Computed values

compound, system, theory, remark, product bond length r(Cl–Ge) for the newly formed bond [Å]
"Ge-terminated Si(001)-2×1, otherwise clean", "reaction BCl* → B* + Cl* (decomposition of an adsorbed fragment; the group's Cl moves to a surface Ge atom that is two bonds from its site) bridging the two atoms of one dimer (Ge and Ge), simulation cell of area 2.36 nm²", r²SCAN+rVV10, "a state with two lone dangling bonds may have a lower, spin-polarized form; the reference surface isn't in its lowest form", 2.21